Simulation summary

monoclinic La4SnAsS2 (space group #10), Pb_As center, 1 in 4
functional: DFT-LDA
remark: doubtful: it includes the strain energy of another functional's geometry
energy of substitution: 2.19 eV